## amorphous In-Ga-Zn oxide (In:Ga:Zn = 3:2:1), Ga atom (with a share of the trapped electrons; neighbours O at 1.86, 1.87 and 1.89 Å; nearest metal In at 2.53 Å; 1.68 Å from the defect) at an O vacancy holding one H (charge -1; as H on metal; the missing O was bonded to 2 In and 1 Ga; nearest metals Ga at 1.7 Å, In at 1.8 Å, In at 2.2 Å, Ga at 3.1 Å and Ga at 3.4 Å)
r²SCAN results
remark: such values missed their lab check; a learned potential made the glass; it may ionize in a larger cell; metals trap two of the electrons, and in HSE06 such forms are almost never as stable as charge +1
C_Q (e²qQ/h) of ⁷¹Ga: -11.1 MHz
η_Q: 0.25

## a-HfO2/a-InGaZnO4 stack, O atom (bonded to 1 Sn at 2.07 Å and 3 In at 2.11 to 2.35 Å; bonded to the added Sn; 3.3 Å into the amorphous InGaZnO4 from the interface) at Sn on Ga's site (charge +1; 3.3 Å into the amorphous InGaZnO4 from the interface) in a stack
r2SCAN ΔSCF on HSE06 geometries results
remark: atoms' shifts narrowly missed their lab check; one small model of the interface; includes a wider rearrangement of the stack
O 1s chemical shift relative to the same atom in the absence of the defect: 0.38 eV